Computed values

| crystal | case | theory | remark | core-level C 1s binding-energy shift (relative to C bonded to 2 C and Si in gaseous SiPh(OMe)3) [eV] | initial-state part of the C 1s shift (relative to C bonded to 2 C and Si in gaseous SiPh(OMe)3) [eV] | final-state (screening) part of the C 1s shift (relative to C bonded to 2 C and Si in gaseous SiPh(OMe)3) [eV] |
|---|---|---|---|---|---|---|
| a-SiO$_{2}$ (4.1 Si-CH$_{3}$/nm²) | C atom (in a molecule with no bond to the surface; bonded to 2 C and Si) of intact adsorbed SiPh(OMe)3, surface coverage 0.69 nm⁻² | r2SCAN ΔSCF on r2SCAN+rVV10 geometries | not checked against measurements; one small patch, and a learned potential made the glass | -0.90 | -0.12 | -0.78 |